Simulation summary

When the cyclo-C(CF₃)CHC(CF₃)OSiHO adsorption structure on Rh(111) is calculated with rev-vdW-DF2, the net Bader charge on the adsorbate is 0.06 e, the work function change on adsorption (one adsorbate per 1.57 nm²) is 0.15 eV and the highest harmonic wavenumber of the adsorbate is 2987 cm-1.
We ran r²SCAN on an O atom (bonded to 2 Ga and 2 Zn; 2.99 Å from the defect) at interstitial H (charge -1; as a hydroxyl; nearest metals Ga at 2.2 Å, Ga at 2.3 Å, Ga at 2.6 Å, Zn at 2.7 Å and Ga at 2.8 Å) in amorphous InGaZnO4 (cooled at 270 K/ps) (remark: not checked against measurements; a learned potential made the glass; metals trap two of the electrons, and in HSE06 such forms are almost never as stable as charge +1; includes a lasting rearrangement of the glass; without the cell's charged background, about 0.2 eV higher per unit of positive charge; with the core hole its sign may differ) and found that its initial-state O 1s binding-energy shift (relative to its element's mean in the defect-free film) is 0.38 eV and its initial-state O 1s binding-energy shift (relative to the same atom without the defect) is 0.38 eV.
We ran ωB97X-D3(BJ) on the post-reaction complex of the ligand exchange TaF₅ + Al(CH₃)₃ → Ta(CH₃)F₄ + Al(CH₃)₂F in the gas phase (2S+1 = 1) and found that its entropy at 298 K and 1 bar relative to the separated reactants is -165.7 J/(mol K), its F-Al distance (additional bond between the two reactants) is 1.85 Å, its F-Al Mayer bond order (additional bond between the two reactants) is 0.53 and its total Hirshfeld charge on the first reactant's atoms is -0.03 e.
When a free-standing (001) film of 4 cation layers cut from tetragonal (P42/nmc) HfO2 (indexed on a 3.6 × 3.6 × 5.2 Å cell, in-plane lattice relaxed, with areas as cut, bare) is calculated with one-shot HSE06 on r2SCAN+rVV10 orbitals and geometries (remark: not checked against measurements; the film left that phase as it relaxed, and what it became depends on the search; the k-mesh can miss a band edge), the ionisation energy (mean of both faces) is 9.36 eV, the electron affinity (mean of both faces) is 3.27 eV and the computed band gap (counting any surface states) is 6.09 eV.
We ran HSE06 on B replacing N in beta-Si₃N₄ (Wyckoff position 2c, coordinated by 3 Si at an average distance of 1.73 Å) and found that its distance from the B atom to its nearest neighbour, Si (charge -2) is 1.79 Å and its displacement of the B atom from the lattice site (charge -2) is 0.02 Å.
We ran RPBE//r2SCAN+rVV10 on the etch step *IrF5 + *F → IrF6(g) (the Ir is an adatom, and takes F from the terrace) on Ir(111) with its terrace covered by 3.9 F per nm² (cell area 1.02 nm²) (remark: not checked against measurements) and found that its reaction energy (to the adsorbed product in its lowest form found) is -0.03 eV.
When the gas-phase reaction NHBr2 → NBr2 + H is calculated with CCSD(T)//PBE0-D3(BJ) (remark: not checked against measurements), the bond dissociation enthalpy at 298 K is 347.2 kJ/mol.
We ran DD-PBE0 on HSE06 geometries on Mg replacing Al in alpha-Al₂O₃ (charge +1, spin 1, about C1 symmetry, nucleus: O with 3 Al at 1.87 to 2.05 Å and 1 Mg at 2.36 Å, with the most spin) and found that its isotropic ¹⁷O hyperfine coupling a is -28.3 MHz, its axial ¹⁷O hyperfine coupling b (A∥ = a + 2b) is -60.5 MHz, its quadrupole coupling eQVzz/h of ¹⁷O is -13.5 MHz and its net spin on the atom (in its Voronoi cell) is 0.782 electrons.
We ran r2SCAN+rVV10 on H2O adsorbed on a full inhibitor layer of (dimethylamino)trimethylsilane (bound by SiMe3(NMe2) → SiC3H9* + C2H6N*; 1.3 per nm²) on bare C54-TiSi₂(001) slab (supercell area of 1.57 nm²) (remark: the slab has a lower form) and found that its shortest distance from the molecule's O to the surface's Ti is 2.25 Å.
When the model's 10 Ga atoms bonded to three As and one O in the GaAs in a stack of HfO2 on GaAs(110) is calculated with PBEsol on HSE06 geometries (remark: atoms' shifts narrowly missed their lab check; one small model of the interface), the mean initial-state Ga 2p binding-energy shift (relative to the mean line inside the GaAs) is -0.08 eV, the lowest initial-state Ga 2p binding-energy shift (relative to the mean line inside the GaAs) is -0.46 eV and the highest initial-state Ga 2p binding-energy shift (relative to the mean line inside the GaAs) is 0.16 eV.
When the gas-phase electron-impact dissociative ionization MnOCl + e⁻ → Cl⁺ + MnO + 2e⁻ is calculated with B2GP-PLYP-D3(BJ)//ωB97X-D3(BJ) (remark: not checked against measurements), the thermochemical threshold energy at 0 K is 16.85 eV.
We ran HSE06 on Al adatom on freestanding monolayer 1T-SnSe₂ (remark: a carrier spreads over the cell; such sites, shapes and spins missed their lab check) and found that its net spin moment (charge 0) is 1 μB, its distance from the Al atom to its nearest neighbour, Se (charge 0) is 2.38 Å and its Bader charge of the Al atom (charge 0) is 2.12 e.
When one K atom on substrate-free monolayer 1H-MoS₂ with an isolated O_S point defect in the top S sublayer (in its adsorbed configuration, reached from the upper face) is calculated with r2SCAN+rVV10, the Bader charge of K is 0.91 e and the shortest K-O distance is 2.48 Å.
We ran DD-r2SCAN on Mn replacing Si in zinc blende Si₀.₅Ge₀.₅ (ordered alloy, total magnetic moment 3 μB for q = 0 and 4 μB for q = -1) (remark: may be a broken-symmetry spin state; such values missed their lab check) and found that its emission width at 0 K (electron capture at charge 0) is 0.08 eV and its emission width at 0 K (hole capture at charge -1) is 0.06 eV.
When H interstitial in amorphous In-Ga-Zn-O (In:Ga:Zn = 3:2:1) (mean over sites, Fermi level at the conduction band minimum, against ½H₂) is calculated with DD-PBE0 (remark: a learned potential made the glass; not checked against measurements; some of its traps are shallow in r2SCAN, and may ionise in a larger cell), the formation energy (charge -1) is 0.39 eV.
We ran ωB97M-V//ωB97X-D3(BJ) on the gas-phase dissociation In(NMe2)2 → In(NMe2) + NMe2 (remark: not checked against measurements) and found that its bond dissociation energy at 0 K is 0.59 eV.